Computed values

Within DFT-r2SCAN, substitutional H on an O site (H_O) in low-density amorphous InGaZnO4 (5.53 g/cm³) (total charge +1, r(In–H) = 1.73 Å, r(H···O) = 2.27 Å to the nearest O) (remark: a learned potential made the glass; this method's wavenumbers just missed their lab check) is found to have a highest-frequency H vibrational mode (harmonic) of 1763 cm-1 and a Bader charge of H of -0.33 e.